Simulation summary

r2SCAN meta-GGA predicts that CoSi2 (space group Fm-3m) (fluorite-type structure, in shear on (111) along [-1-12], other stresses relaxed) (remark: past the peak, where the crystal may have given way; past the first instability in r2SCAN) has a shear stress based on instantaneous area at a shear strain γ of 42.9% of 20.7 GPa.

RPBE predicts that SiO2 (space group P3121) (α-quartz structure, in shear on (01-11) along [2-1-10], other stresses relaxed) (remark: the indices depend on the axes' setting, which may be turned 180° about c from the usual one) has a shear stress based on instantaneous area at a shear strain γ of 21% of 10.4 GPa, a shear stress based on instantaneous area at a shear strain γ of 24.5% of 12.4 GPa, a shear stress based on instantaneous area at a shear strain γ of 28% of 14.1 GPa, a shear stress based on instantaneous area at a shear strain γ of 30.3% of 14.6 GPa, a shear stress based on instantaneous area at a shear strain γ of 31.5% of 14.5 GPa and a shear stress based on instantaneous area at a shear strain γ of 32.4% of 14.2 GPa.

DFT (PBEsol) gives monoclinic HfO₂ (space group No. 14) (monoclinic baddeleyite phase, a < b < c, β = 100°, sheared on the (110) plane in the [001] direction, other stresses relaxed to zero) a shear stress based on instantaneous area at a shear strain γ of 1.4% of 1.23 GPa, a shear stress based on instantaneous area at a shear strain γ of 3.5% of 3.10 GPa, a shear stress based on instantaneous area at a shear strain γ of 7% of 6.19 GPa, a shear stress based on instantaneous area at a shear strain γ of 10.5% of 9.15 GPa, a shear stress based on instantaneous area at a shear strain γ of 12.2% of 10.5 GPa and a shear stress based on instantaneous area at a shear strain γ of 14% of 11.7 GPa.

DFT (PBEsol) gives hexagonal AlN (space group No. 186) (wurtzite-type, sheared along [0001] on (11-20) with the remaining stresses relaxed to zero) a shear stress based on instantaneous area at a shear strain γ of 1.4% of 1.56 GPa, a shear stress based on instantaneous area at a shear strain γ of 3.5% of 3.89 GPa, a shear stress based on instantaneous area at a shear strain γ of 7% of 7.73 GPa, a shear stress based on instantaneous area at a shear strain γ of 10.5% of 11.5 GPa, a shear stress based on instantaneous area at a shear strain γ of 14% of 15.0 GPa and a shear stress based on instantaneous area at a shear strain γ of 17.5% of 18.3 GPa.

r2SCAN meta-GGA predicts that cubic RuAl (space group No. 221) (pure shear stress on the (110) plane in the [001] direction) (remark: run without spin, though a magnetic state lies lower at the highest stress) has a shear stress based on instantaneous area at a shear strain γ of 1.4% of 1.87 GPa, a shear stress based on instantaneous area at a shear strain γ of 3.5% of 4.65 GPa, a shear stress based on instantaneous area at a shear strain γ of 7% of 9.02 GPa, a shear stress based on instantaneous area at a shear strain γ of 10.5% of 12.8 GPa, a shear stress based on instantaneous area at a shear strain γ of 14% of 15.7 GPa and a shear stress based on instantaneous area at a shear strain γ of 17.5% of 17.7 GPa.

r2SCAN meta-GGA predicts that ZrN (space group Fm-3m) (in shear on (111) along [11-2], other stresses relaxed) has a shear stress based on instantaneous area at a shear strain γ of 21% of 32.3 GPa and a shear stress based on instantaneous area at a shear strain γ of 24.5% of 35.1 GPa.

RPBE predicts that cubic GaAs (space group No. 216) ((111)[11-2] shear test under a steady hydrostatic tensile preload of 2 GPa, otherwise free to deform, stress and strain zeroed after preloading) has a shear stress based on instantaneous area at a shear strain γ of 1.4% of 0.43 GPa, a shear stress based on instantaneous area at a shear strain γ of 3.5% of 1.05 GPa, a shear stress based on instantaneous area at a shear strain γ of 7% of 1.99 GPa, a shear stress based on instantaneous area at a shear strain γ of 10.5% of 2.82 GPa, a shear stress based on instantaneous area at a shear strain γ of 14% of 3.52 GPa and a shear stress based on instantaneous area at a shear strain γ of 17.5% of 4.10 GPa.

DFT (PBEsol) gives rhombohedral Al₂O₃ (space group No. 167) (corundum phase, relaxed shear deformation on the (0001) plane in the [-1100] direction) (remark: past the first instability in r2SCAN) a shear stress based on instantaneous area at a shear strain γ of 21% of 22.7 GPa, a shear stress based on instantaneous area at a shear strain γ of 22.5% of 22.9 GPa, a shear stress based on instantaneous area at a shear strain γ of 24.5% of 22.5 GPa and a shear stress based on instantaneous area at a shear strain γ of 28% of 19.1 GPa.

DFT (PBEsol) predicts that cubic Ir (space group No. 225) (pure shear stress on the (110) plane in the [001] direction) (remark: past the first instability in r2SCAN) has a shear stress based on instantaneous area at a shear strain γ of 14% of 34.8 GPa, a shear stress based on instantaneous area at a shear strain γ of 17.5% of 39.2 GPa, a shear stress based on instantaneous area at a shear strain γ of 21% of 41.5 GPa, a shear stress based on instantaneous area at a shear strain γ of 24.5% of 42.2 GPa, a shear stress based on instantaneous area at a shear strain γ of 26.2% of 41.8 GPa and a shear stress based on instantaneous area at a shear strain γ of 28% of 39.6 GPa.

r2SCAN meta-GGA gives TaN (space group P-6m2) (WC-type structure, under a constant hydrostatic pressure of 8 GPa, in shear on (0001) along [1-100], other stresses relaxed, stress and strain counted from the hydrostatic state) a shear stress based on instantaneous area at a shear strain γ of 1.4% of 3.78 GPa, a shear stress based on instantaneous area at a shear strain γ of 3.5% of 9.39 GPa, a shear stress based on instantaneous area at a shear strain γ of 7% of 18.3 GPa, a shear stress based on instantaneous area at a shear strain γ of 10.5% of 25.9 GPa, a shear stress based on instantaneous area at a shear strain γ of 14% of 30.9 GPa and a shear stress based on instantaneous area at a shear strain γ of 16.4% of 31.8 GPa.

DFT (PBEsol) gives a periodically ordered alloy containing 1 As_Si per 16 Si lattice sites in Si (space group No. 227) (charge-neutral Si₁₅As cell with F-43m symmetry, sheared on the (111) plane in the [11-2] direction, remaining stresses relaxed to zero) a shear stress based on instantaneous area at a shear strain γ of 1.4% of 0.50 GPa, a shear stress based on instantaneous area at a shear strain γ of 3.5% of 1.15 GPa, a shear stress based on instantaneous area at a shear strain γ of 7% of 1.98 GPa, a shear stress based on instantaneous area at a shear strain γ of 10.5% of 2.74 GPa, a shear stress based on instantaneous area at a shear strain γ of 14% of 3.68 GPa and a shear stress based on instantaneous area at a shear strain γ of 17.5% of 4.59 GPa.

r2SCAN meta-GGA gives cubic C (space group No. 227) (pure shear stress on the (111) plane in the [11-2] direction) a shear stress based on instantaneous area at a shear strain γ of 1.4% of 7.26 GPa, a shear stress based on instantaneous area at a shear strain γ of 3.5% of 17.8 GPa, a shear stress based on instantaneous area at a shear strain γ of 7% of 34.3 GPa, a shear stress based on instantaneous area at a shear strain γ of 10.5% of 49.2 GPa, a shear stress based on instantaneous area at a shear strain γ of 14% of 62.5 GPa and a shear stress based on instantaneous area at a shear strain γ of 17.5% of 74.0 GPa.

r2SCAN meta-GGA predicts that cubic Al (space group No. 225) (pure shear stress on the (001) plane in the [110] direction) (remark: past the first instability in r2SCAN) has a shear stress based on instantaneous area at a shear strain γ of 21% of 6.88 GPa, a shear stress based on instantaneous area at a shear strain γ of 22.5% of 6.91 GPa, a shear stress based on instantaneous area at a shear strain γ of 24.5% of 6.86 GPa and a shear stress based on instantaneous area at a shear strain γ of 28% of 6.46 GPa.

r2SCAN meta-GGA gives cubic InP (space group No. 216) ((111)[11-2] shear test under a steady hydrostatic tensile preload of 2 GPa, otherwise free to deform, stress and strain zeroed after preloading) a shear stress based on instantaneous area at a shear strain γ of 42% of 5.17 GPa, a shear stress based on instantaneous area at a shear strain γ of 45.5% of 5.15 GPa and a shear stress based on instantaneous area at a shear strain γ of 49% of 5.00 GPa.

RPBE gives rhombohedral LiNbO₃ (space group No. 161) (structure type LiNbO₃, shear plane (0001), shear direction [1-100], other σij = 0) a shear stress based on instantaneous area at a shear strain γ of 12.2% of 2.20 GPa and a shear stress based on instantaneous area at a shear strain γ of 14% of 2.03 GPa.

r2SCAN meta-GGA predicts that cubic Nb (space group No. 229) (pure shear stress on the (112) plane in the [-1-11] direction) (remark: the structure may change to another form before the highest stress) has a shear stress based on instantaneous area at a shear strain γ of 14% of 4.72 GPa, a shear stress based on instantaneous area at a shear strain γ of 17.5% of 5.76 GPa, a shear stress based on instantaneous area at a shear strain γ of 21% of 6.12 GPa, a shear stress based on instantaneous area at a shear strain γ of 22.8% of 5.96 GPa and a shear stress based on instantaneous area at a shear strain γ of 24.5% of 5.48 GPa.

DFT (PBEsol) predicts that tetragonal ZrO₂ (space group No. 137) (tetragonal structure, in shear on (010) along [100], other stresses relaxed) (remark: past the first instability in r2SCAN) has a shear stress based on instantaneous area at a shear strain γ of 22.8% of 22.5 GPa and a shear stress based on instantaneous area at a shear strain γ of 24.5% of 19.8 GPa.

RPBE predicts that BAs (space group F-43m) (in shear on (111) along [-1-12], other stresses relaxed) has a shear stress based on instantaneous area at a shear strain γ of 1.4% of 1.58 GPa, a shear stress based on instantaneous area at a shear strain γ of 3.5% of 4.03 GPa, a shear stress based on instantaneous area at a shear strain γ of 7% of 8.28 GPa, a shear stress based on instantaneous area at a shear strain γ of 10.5% of 12.7 GPa, a shear stress based on instantaneous area at a shear strain γ of 14% of 17.0 GPa and a shear stress based on instantaneous area at a shear strain γ of 17.5% of 21.1 GPa.

DFT (PBEsol) predicts that PtAl2 (space group Fm-3m) (fluorite-type structure, in shear on (001) along [100], other stresses relaxed) has a shear stress based on instantaneous area at a shear strain γ of 1.4% of 0.68 GPa, a shear stress based on instantaneous area at a shear strain γ of 3.5% of 1.62 GPa, a shear stress based on instantaneous area at a shear strain γ of 7% of 2.61 GPa and a shear stress based on instantaneous area at a shear strain γ of 8.8% of 3.02 GPa.

RPBE gives orthorhombic NiSi (space group No. 62) (structure type MnP, b < a < c, shear plane (010), shear direction [100], all other σij = 0) (remark: not well converged with the k-mesh, so an early peak may not be real) a shear stress based on instantaneous area at a shear strain γ of 17.5% of 13.2 GPa, a shear stress based on instantaneous area at a shear strain γ of 17.9% of 13.0 GPa, a shear stress based on instantaneous area at a shear strain γ of 18.4% of 12.4 GPa, a shear stress based on instantaneous area at a shear strain γ of 19.2% of 2.74 GPa and a shear stress based on instantaneous area at a shear strain γ of 21% of 1.96 GPa.

DFT (PBEsol) gives cubic Au (space group No. 225) (pure shear stress on the (110) plane in the [1-10] direction) (remark: so low a stress is rough, and there may be a later peak) a shear stress based on instantaneous area at a shear strain γ of 1.4% of 0.17 GPa, a shear stress based on instantaneous area at a shear strain γ of 3.5% of 0.42 GPa, a shear stress based on instantaneous area at a shear strain γ of 7% of 0.75 GPa, a shear stress based on instantaneous area at a shear strain γ of 10.5% of 0.90 GPa, a shear stress based on instantaneous area at a shear strain γ of 12.2% of 0.93 GPa and a shear stress based on instantaneous area at a shear strain γ of 14% of 0.94 GPa.

RPBE gives cubic AlAs (space group No. 216) (pure shear stress on the (111) plane in the [11-2] direction) a shear stress based on instantaneous area at a shear strain γ of 1.4% of 0.45 GPa, a shear stress based on instantaneous area at a shear strain γ of 3.5% of 1.08 GPa, a shear stress based on instantaneous area at a shear strain γ of 7% of 2.03 GPa, a shear stress based on instantaneous area at a shear strain γ of 10.5% of 2.86 GPa, a shear stress based on instantaneous area at a shear strain γ of 14% of 3.55 GPa and a shear stress based on instantaneous area at a shear strain γ of 17.5% of 4.13 GPa.

DFT (PBEsol) predicts that hexagonal ZrB₂ (space group No. 191) (structure type AlB₂, shear plane (11-22), shear direction [11-2-3], other σij = 0) has a shear stress based on instantaneous area at a shear strain γ of 1.4% of 2.64 GPa, a shear stress based on instantaneous area at a shear strain γ of 3.5% of 6.57 GPa, a shear stress based on instantaneous area at a shear strain γ of 7% of 12.9 GPa, a shear stress based on instantaneous area at a shear strain γ of 10.5% of 18.8 GPa, a shear stress based on instantaneous area at a shear strain γ of 14% of 24.6 GPa and a shear stress based on instantaneous area at a shear strain γ of 17.5% of 30.0 GPa.

DFT (PBEsol) gives cubic Ta (space group No. 229) (pure shear stress on the (110) plane in the [001] direction) (remark: past the first instability in r2SCAN) a shear stress based on instantaneous area at a shear strain γ of 17.5% of 10.6 GPa, a shear stress based on instantaneous area at a shear strain γ of 21% of 12.4 GPa, a shear stress based on instantaneous area at a shear strain γ of 24.5% of 14.1 GPa, a shear stress based on instantaneous area at a shear strain γ of 28% of 15.8 GPa, a shear stress based on instantaneous area at a shear strain γ of 31.5% of 17.0 GPa and a shear stress based on instantaneous area at a shear strain γ of 35% of 17.4 GPa.

RPBE gives a periodically ordered alloy containing 1 Cd_Ga per 8 Ga lattice sites in GaN (space group No. 186) (wurtzite-type, uncharged Ga₇CdN₈ cell in space group P3m1, under pure shear stress along [-12-10] on (10-10), remaining stresses relaxed) a shear stress based on instantaneous area at a shear strain γ of 1.4% of 0.99 GPa, a shear stress based on instantaneous area at a shear strain γ of 3.5% of 2.47 GPa, a shear stress based on instantaneous area at a shear strain γ of 7% of 4.92 GPa, a shear stress based on instantaneous area at a shear strain γ of 10.5% of 7.33 GPa, a shear stress based on instantaneous area at a shear strain γ of 14% of 9.62 GPa and a shear stress based on instantaneous area at a shear strain γ of 17.5% of 11.7 GPa.

RPBE gives cubic Mo (space group No. 229) (pure shear stress on the (112) plane in the [11-1] direction) a shear stress based on instantaneous area at a shear strain γ of 21% of 16.6 GPa and a shear stress based on instantaneous area at a shear strain γ of 24.5% of 17.9 GPa.

DFT (PBEsol) predicts that cubic MgO (space group No. 225) (pure shear stress on the (111) plane in the [11-2] direction) has a shear stress based on instantaneous area at a shear strain γ of 1.4% of 1.62 GPa, a shear stress based on instantaneous area at a shear strain γ of 3.5% of 4.08 GPa, a shear stress based on instantaneous area at a shear strain γ of 7% of 8.19 GPa, a shear stress based on instantaneous area at a shear strain γ of 10.5% of 12.1 GPa, a shear stress based on instantaneous area at a shear strain γ of 14% of 15.8 GPa and a shear stress based on instantaneous area at a shear strain γ of 17.5% of 19.0 GPa.

DFT (PBEsol) predicts that tetragonal BaTiO₃ (space group No. 99) (tetragonal perovskite structure, in shear on (010) along [100], other stresses relaxed) (remark: in r2SCAN the structure is unstable, or nearly so, even before it's strained) has a shear stress based on instantaneous area at a shear strain γ of 1.4% of 1.74 GPa, a shear stress based on instantaneous area at a shear strain γ of 3.5% of 4.35 GPa, a shear stress based on instantaneous area at a shear strain γ of 7% of 8.71 GPa, a shear stress based on instantaneous area at a shear strain γ of 10.5% of 13.1 GPa, a shear stress based on instantaneous area at a shear strain γ of 14% of 17.4 GPa and a shear stress based on instantaneous area at a shear strain γ of 17.5% of 21.4 GPa.

DFT (PBEsol) gives hexagonal Ti (space group No. 194) (pure shear stress on the (0001) plane in the [1-100] direction) (remark: in r2SCAN the structure is unstable, or nearly so, even before it's strained; sensitive to the electronic smearing) a shear stress based on instantaneous area at a shear strain γ of 19.2% of 5.18 GPa and a shear stress based on instantaneous area at a shear strain γ of 21% of 3.97 GPa.

r2SCAN meta-GGA gives tetragonal WSi₂ (space group No. 139) (C11b structure, (010)[100] shear, all other stress components relaxed) (remark: past the first instability in r2SCAN) a shear stress based on instantaneous area at a shear strain γ of 17.5% of 31.6 GPa, a shear stress based on instantaneous area at a shear strain γ of 21% of 34.9 GPa, a shear stress based on instantaneous area at a shear strain γ of 24.5% of 37.0 GPa, a shear stress based on instantaneous area at a shear strain γ of 28% of 37.9 GPa, a shear stress based on instantaneous area at a shear strain γ of 29.8% of 37.7 GPa and a shear stress based on instantaneous area at a shear strain γ of 31.5% of 35.6 GPa.

r2SCAN meta-GGA predicts that cubic Ge (space group No. 227) (pure shear stress on the (111) plane in the [-1-12] direction) (remark: past the first instability in r2SCAN) has a shear stress based on instantaneous area at a shear strain γ of 24.5% of 9.67 GPa, a shear stress based on instantaneous area at a shear strain γ of 26.2% of 9.50 GPa and a shear stress based on instantaneous area at a shear strain γ of 28% of 9.15 GPa.

DFT (PBEsol) predicts that Ag (space group Fm-3m) (in shear on (111) along [11-2], other stresses relaxed) has a shear stress based on instantaneous area at a shear strain γ of 17.5% of 1.45 GPa and a shear stress based on instantaneous area at a shear strain γ of 21% of 1.23 GPa.